| Compound | Symmetry | Method | Result |
|---|---|---|---|
| Tl3CuMn2Cl9 | C2/m | r²SCAN+U | distance to the convex hull 19 meV atom⁻¹; D_calc 4.97 g/cm³; ΔHf (incl. SOC) -1.241 eV per atom |
| SiPN3 | P21 | r²SCAN | average QTAIM charge of Si 3.22 e; average QTAIM charge of P 3.64 e; average QTAIM charge of N -2.29 e |